Task: estimate the ωB97M-V/SMD//B3LYP-D4 with 12 explicit outer waters result for the uncharged aqueous species [WO(C4H4O6)(OH)(H2O)] (square pyramidal, doublet, ligand bound by 1 alcohol O and 1 carboxyl O, protonated at alcohol O and carboxyl O; ligand, in any protonation state: L-tartrate).
Answer: net IAO charge on the outer-sphere waters 0.12 e

Q: What does ωB97M-V/SMD//B3LYP-D4 with 12 explicit outer waters give for the aqueous species V(C2H5NO2)(OH)(H2O)4²⁺ (octahedral, triplet, ligand bound by 1 carboxyl O, protonated at amine N; ligand, in any protonation state: glycinate)?
A: The net IAO charge on the outer-sphere waters is 0.61 e.